{"compound": "amorphous InGaZnO4 with a low mass density of 5.53 g cm⁻³", "system": "O atom (neighbours Ga at 1.93 Å (which has 4 O), Ga at 1.96 Å (4 O), Ga at 1.97 Å (4 O), Ga at 2.13 Å (5 O); 2.21 Å from the defect) at an O vacancy (charge +2; the missing O was bonded to 2 Ga and 1 Zn; nearest metals Ga at 1.8 Å, Zn at 2.0 Å, Ga at 2.1 Å, Ga at 3.3 Å and Ga at 3.7 Å)", "method": "r²SCAN with a full core hole", "remark": "such values missed their lab check; a learned potential made the glass", "shift in the O K-edge absorption threshold with respect to the same atom without the defect [eV]": -0.24, "shift of the intensity-weighted mean energy of the O K-edge absorption vs. the same atom with the defect absent [eV]": -0.36}